Computed values

A surface Co atom (bonded to H and 9 Co, and to C of the adsorbate; 0.1 Å above the adsorbate-free surface's top heavy atom) beside intact adsorbed AlEt3 on bare (0001)-oriented cobalt surface (coverage 1.19 per nm²) was studied in r2SCAN ΔSCF on r2SCAN+rVV10 geometries (remark: its lab check passed, but had no case like this; partly dissociated, with a bond stretched by over 18%; its calibration, in a metal, may not carry over; at best metastable, as a reacted form is lower; about the mean of a spin-split line), where its core-level Co 2p3/2 binding energy (from the Fermi level, calibrated to one measured line) equals 778.32 eV.